Computed values

crystal & case & theory & remark & quadrupole coupling C_Q of ⁶⁷Zn [MHz] \\
\hline
glassy InGaZnO$_4$ & Zn atom (bonded to 4 O; to 5 O without the defect; 2.30 Å from the defect) at interstitial H (charge +1; as a hydroxyl; nearest metals Zn at 2.3 Å, Zn at 2.4 Å, Zn at 2.5 Å, In at 2.5 Å and In at 2.7 Å) & LAK on r2SCAN geometries & such values missed their lab check; a learned potential made the glass & -21.3 \\